Simulation summary

As₂STeSe in P2/m; rVV10; θ_D from the mean sound velocity: 241.1 K